Within revTPSS, W₂Mo₂GeSi₇ (P4mm) (remark: doubtful: it includes the strain energy of another functional's geometry) is found to have a formation energy from the elements of -0.53 eV/atom. Cu₂GeTe₃ (Cc) was studied in DFT (PBE), where its average volume per atom equals 28.7 Å³/atom. HfNbCr₂Mo₄ (P4/mmm) (uniaxially strained by +2% along [001]) was studied in optB88-vdW, where its computed band gap equals 0.00 eV. La₂AlLuO₆ (Pm) was studied in r2SCAN meta-GGA, where its electron band mass equals 0.53 m₀. LaYSc₂O₆ (Pm) (under 3 GPa pressure) was studied in DFT (PBE), where its computed band gap equals 3.34 eV. Within DFT (PBEsol), In₅P₃As₂ (I-4m2) is found to have a density of 5.123 g/cm³, an average nearest-neighbor distance ⟨d_NN⟩ of 2.570 angstrom, a unit-cell parameter a of 4.216 angstrom, a unit-cell parameter c of 29.79 angstrom and an average As-site bond length (4 nearest neighbors) of 2.616 angstrom. Within HSE06 hybrid DFT, a sheet of Bi2Te2Se is found to have a computed minimum vertical band gap of 1.778 eV. AlGaNAs (P-6m2) was studied in vdW-DF-cx (remark: doubtful), where its electronic DOS in a window of about ±0.2 eV centered on the Fermi energy equals 0.043 states/eV per atom. LaScSi₂O₇ (C2) (under 8 GPa pressure) was studied in DFT (PBEsol), where its unit-cell parameter a equals 6.850 angstrom, its unit-cell parameter b equals 8.430 angstrom, its unit-cell parameter c equals 4.606 angstrom, its density equals 4.450 g/cm³, its average nearest-neighbor distance ⟨d_NN⟩ equals 1.720 angstrom and its minimum first-shell distance around La equals 2.309 angstrom. Within RPBE, SnPb2CGe2 (I-4m2) is found to have a formation energy from the elements of 0.67 eV/atom. Within PBE+D3(BJ)+SOC, RbSnBr₃ (Pm-3m) (under biaxial strain of -0.5% in the (111) plane) (remark: doubtful: the gap is so narrow that the bands may be inverted) is found to have an orientationally averaged effective hole mass (harmonic average) of 0.043 m₀. Mg₂ZrTiO₆ (P4/mmm) was studied in MACE-MPA-0 (machine-learned potential), where its average volume per atom equals 12.9 Å³/atom.